DFT results

bare (110)-oriented In0.5Ga0.5As substrate, etch step *GaCl2 + HCl(g) → *GaCl2-Cl + H (on 1 As), where Cl is shared with Ga (HCl splitting its H-Cl bond; once the site has reacted with 2 HCl), 1.46 nm² cell
functional: r2SCAN+rVV10
remark: the alloy is an ordered stand-in; the molecule first splits at other atoms; the reference surface relaxed to a lower form; the saddle covers only a later part of the step; the site starts with other ligands than the equation's
Ga-Cl distance at the transition state (a bond that the reaction forms): 3.05 Å
scissile Cl–H bond length in the transition structure: 3.14 Å